Computed values

At the r2SCAN with HSE06 band edges level, silicon at the aluminum position (Si_{Al}) in tetragonal AlCd₂AgO₄ [I4̄2m, no. 121] shows a donor level (0/+1) above E_v of 1.34 eV and a donor level (0/+1) below E_c of 0.02 eV.